Calculated properties

Formula  Space group  Theory  Result  lab value
Ge3PbC4  P3m1  PBE+D3(BJ)  mass density 6.103 g cm⁻³; mean nearest-neighbor separation 1.969 Å; lattice constant a 3.278 Å; c lattice constant 13.83 Å; mean distance between the lead site and the 3 closest atoms 2.327 Å  -
cubic calcium dichloride  Fm3̄m  DFT (PBEsol)  mass density 2.530 g cm⁻³; mean nearest-neighbor separation 2.870 Å; lattice constant a 6.629 Å; mean distance between the calcium site and the 8 closest atoms 2.870 Å  CaCl2 (Pnnm): density 2.1 g/cm³ (298 K)
rhombohedral Si₂CGe  R3m  DFT (PBEsol)  mass density 3.944 g cm⁻³; mean nearest-neighbor separation 2.032 Å; lattice constant a 3.362 Å; c lattice constant 18.16 Å; average distance from the Si site to its first coordination shell 1.985 Å  -
tetragonal TiAl₂BaO₆  P4/mmm  DFT (r2SCAN)  mass density 5.420 g cm⁻³; mean nearest-neighbor separation 1.981 Å; lattice constant a 3.727 Å; c lattice constant 7.392 Å; mean distance between the titanium site and the 12 closest atoms 2.495 Å  -